Formula & Symmetry & Theory & Average volume per atom [A^3/atom] \\
\hline
La$_{3}$Al & Pm-3m & PET-OMat-S (machine-learned potential) & 30.8 \\